compound & space group & system & method & remark & result \\
\hline
ZnInGaO$_{4}$ & R3m & vanadium substitutional on Zn, ordered model, charge +1, 2 unpaired electrons, no free-carrier scattering, 1e20 defects/cm³ & r2SCAN + T-matrix and Boltzmann transport & this method missed its lab check on dopants that give free carriers; the defect's scattering is probably a little low; leaves out scattering by the defect's spin or reorientation; the real, disordered material conducts heat much less well & κ$_{L}$ (⊥ c, 300 K) 25.8 W/mK; lattice contribution to the thermal conductivity in the c direction at 300 K 16.8 W/mK \\
corundum-type Ga$_{2}$O$_{3}$ & - & Mg substitutional on Ga (MgGa), charge +1, no free-carrier scattering, 1e20 defects/cm³, averaged over directions & HSE06 (partly with r2SCAN force constants) + T-matrix and Boltzmann transport & the same calculation in r2SCAN missed its lab check on dopants that give free carriers; the defect's scattering is probably a little low & κ$_{lat}$ at 300 K with the defect modeled as a pure force-constant perturbation 12.5 W/mK \\
sapphire (Al$_{2}$O$_{3}$) & - & H substitutional on O (HO), charge -2, 1 unpaired electron, H relaxed off the site, like an interstitial beside a vacancy, no free-carrier scattering, averaged over directions & r2SCAN + T-matrix and Boltzmann transport & this method missed its lab check on dopants that give free carriers; the defect's scattering is probably a little low; leaves out scattering by the defect's spin or reorientation & phonon thermal conductivity at 300 K and a defect density of 1 × 10¹⁷ cm⁻³ 39.5 W/mK; κ$_{lat}$(300 K) at a defect concentration of 1×10¹⁸ cm⁻³ 39.2 W/mK; κ$_{lat}$(300 K) at a defect concentration of 1×10¹⁹ cm⁻³ 36.7 W/mK; k$_{ph}$ (300 K, defect conc. 1e20 cm⁻³) 25.4 W/mK; lattice part of the thermal conductivity at 300 K with 1 × 10²¹ defects per cm³ 10.5 W/mK \\
4H-SiC & P6$_{3}$mc & Cd substitutional on C (CdC), 4H polytype, hexagonal (h) C site, neutral, 2 unpaired electrons, averaged over directions & PBEsol (partly with r2SCAN force constants) + T-matrix and Boltzmann transport & the same calculation in r2SCAN missed its lab check; leaves out scattering by the defect's spin or reorientation; rough, as it's largely extrapolated to long waves; from a small supercell, whose images affect the defect strongly & lattice part of the thermal conductivity at 300 K with 1 × 10²¹ defects per cm³ 32.7 W/mK \\
zincite (ZnO) & - & interstitial Fe (Fe$_\text{i}$), charge +3, 5 unpaired electrons, no free-carrier scattering, 1e20 defects/cm³ & HSE06 (partly with r2SCAN force constants) + T-matrix and Boltzmann transport & the same calculation in r2SCAN missed its lab check on dopants that give free carriers; the defect's scattering is probably a little low; leaves out scattering by the defect's spin or reorientation & κ$_{L}$ (⊥ c, 300 K) 22.7 W/mK; lattice contribution to the thermal conductivity in the c direction at 300 K 21.1 W/mK \\
BN & F$\bar{4}$3m & Fe substitutional on B (FeB), charge -2, 3 unpaired electrons, no free-carrier scattering & HSE06 (partly with r2SCAN force constants) + T-matrix and Boltzmann transport & the same calculation in r2SCAN missed its lab check on dopants that give free carriers; the defect's scattering is probably a little low; leaves out scattering by the defect's spin or reorientation; from a small supercell, whose images affect the defect strongly & phonon thermal conductivity at 300 K and a defect density of 1 × 10¹⁷ cm⁻³ 901 W/mK; κ$_{lat}$(300 K) at a defect concentration of 1×10¹⁸ cm⁻³ 867 W/mK; κ$_{lat}$(300 K) at a defect concentration of 1×10¹⁹ cm⁻³ 704 W/mK; k$_{ph}$ (300 K, defect conc. 1e20 cm⁻³) 346 W/mK; lattice part of the thermal conductivity at 300 K with 1 × 10²¹ defects per cm³ 111 W/mK \\
zinc-blende ZnSe & F-43m & F on Se's site, charge +1, F relaxed off the site, no free-carrier scattering & PBEsol (partly with r2SCAN force constants) + T-matrix and Boltzmann transport & the same calculation in r2SCAN missed its lab check on dopants that give free carriers; the defect's scattering is probably a little low; rough, as a distortion around the defect is nearly unstable & phonon thermal conductivity at 300 K and a defect density of 1 × 10¹⁷ cm⁻³ 18.1 W/mK; κ$_{lat}$(300 K) at a defect concentration of 1×10¹⁸ cm⁻³ 17.6 W/mK; κ$_{lat}$(300 K) at a defect concentration of 1×10¹⁹ cm⁻³ 14.7 W/mK; k$_{ph}$ (300 K, defect conc. 1e20 cm⁻³) 8.34 W/mK; lattice part of the thermal conductivity at 300 K with 1 × 10²¹ defects per cm³ 3.29 W/mK \\